Computed values

[RPBE] diffusion of the Ti self-interstitial in bulk C54 TiSi2 (remark: the same calculation in r2SCAN missed its lab check; a path might leave an antisite behind): migration barrier = 0.95 eV
[rev-vdW-DF2] elementary step SiH2CH2CHCH2* → CH2CHCH2* + SiH2* on NiSi(111) with mixed Ni/Si termination (remark: not checked against measurements): reaction energy (each species adsorbed separately) = -0.49 eV
[hybrid DFT (HSE06)] ordered Ge0.25Si0.75 (P-4m2), Se_Ge, ordered alloy, elemental reference states for all atomic chemical potentials (remark: not checked against measurements): formation energy with Fermi level in mid gap = 1.30 eV, most stable charge with Fermi level in mid gap = 1 e, formation energy with Fermi level at valence band top (charge +2) = 0.42 eV, formation energy with Fermi level at valence band top (charge +1) = 0.84 eV, formation energy with Fermi level at valence band top (charge 0) = 1.46 eV
[PBEsol + Kubo-Greenwood] ruthenium (P6_3/mmc), random distribution of interstitial oxygen, defect-to-lattice-site ratio 6.2:100, frozen ions, orientationally averaged (remark: not checked against measurements): residual resistivity = 41.7 μΩ cm, residual resistivity per defect concentration = 6.7 μΩ cm per % of sites
[optB88-vdW//rev-vdW-DF2] Ta(NH2)I4* isomerization to Ta(HI)(NH)I3* on ε-TaN(10-11) (N termination) (remark: the same calculation in rev-vdW-DF2 missed its lab check; the barrier may be far too high, as the path may not begin at the reactant's lowest pose; only an estimate, as no saddle converged; a reactant or product has no intact minimum): activation barrier from the adsorbed reactant = 3.20 eV
[B2GP-PLYP-D3(BJ)//ωB97X-D3(BJ)] gas-phase dissociative ionization e⁻ + Ga(C5Me5)Me2 → Ga(C5Me5)Me⁺ + CH3 + 2 e⁻ (remark: not checked against measurements): thermochemical threshold energy at 0 K = 7.83 eV
[HISS] diamond (carbon), F_C, N↑ − N↓ equivalent to 0 μB at q = +1 and 1 μB at q = 0 (remark: such values missed their lab check): vertical emission energy if radiative (electron capture at charge +1) = 3.76 eV, vertical photoionization energy (electron release from charge 0) = 4.99 eV, vertical emission energy if radiative (hole capture at charge 0) = 1.03 eV, vertical photoionization energy (hole release from charge +1) = 2.26 eV
[DFT (r2SCAN)] a-InZnO (In:Zn = 2:1), O atom (neighbours In at 2.08 Å (which has 6 O), In at 2.10 Å (5 O), In at 2.23 Å (3 O); 2.43 Å from the defect) at an O vacancy holding one H (charge -1; as H on metal; the missing O was bonded to 3 In; nearest metals In at 1.5 Å, In at 2.1 Å, In at 2.4 Å, Zn at 2.4 Å and In at 3.6 Å) (remark: not checked against measurements; a learned potential made the glass; it may ionize in a larger cell; metals trap two of the electrons, and in HSE06 such forms are almost never as stable as charge +1; includes a lasting rearrangement of the glass; without the cell's charged background, about 0.2 eV higher per unit of positive charge; with the core hole its sign may differ): initial-state O 1s binding-energy shift (relative to its element's mean in the defect-free film) = -0.43 eV, initial-state O 1s binding-energy shift (relative to the same atom without the defect) = -0.54 eV